Formula; Space group; Case; Method; Surface formation energy [J/m^2]
Al₃As₃GaP(112̄0) surface; R3m, rhombohedral; d_slab = 8.0 Å; DFT-PBE; 0.69